CaF2 (Pnma); SevenNet-0+D3(BJ) (machine-learned potential); formation energy: -3.95 eV per atom [experiment: CaF2 (fluorite, Fm-3m): formation enthalpy -1219.6 kJ/mol, or -4.2134 eV/atom (298.15 K)]
GeSb2Se4 (R3m); r²SCAN+rVV10 (remark: doubtful: it includes the strain energy of another functional's geometry); formation energy: -0.23 eV per atom
Sn2BiSb3Te8 (Pm); DFT-r2SCAN; formation energy: -0.06 eV per atom
ZrPtSb2Br2 (Pm); r²SCAN+rVV10 (remark: doubtful: it includes the strain energy of another functional's geometry); formation energy: -0.69 eV per atom
iron pyrite (ferrous disulfide); DFT-r2SCAN (remark: doubtful: it includes the strain energy of another functional's geometry); formation energy: -0.53 eV per atom [experiment: formation enthalpy -178.2 kJ/mol, or -0.6156 eV/atom]
LuLaTe6 (Amm2); PET-MAD-S 1.6 (machine-learned potential) (remark: doubtful: it includes the strain energy of another functional's geometry); formation energy: -1.07 eV per atom
LiAgBiNbO6 (R3); MACE-MPA-0 (machine-learned potential); formation energy: -1.63 eV per atom
HfZr2TiS4O4 (C2); DFT-r2SCAN (remark: doubtful: it includes the strain energy of another functional's geometry); formation energy: -2.43 eV per atom
SnPbSi4C5Ge (Pm); AM05 (remark: doubtful: it includes the strain energy of another functional's geometry); formation energy: 0.40 eV per atom
Si5GeC2Sn2 (Imm2); DFT-PBEsol; formation energy: 0.48 eV per atom
Sn2SeS3 (R-3m); DFT-PBE; formation energy: -0.35 eV per atom
In3AsP2 (P4mm); revPBE (remark: doubtful: it includes the strain energy of another functional's geometry); formation energy: -0.01 eV per atom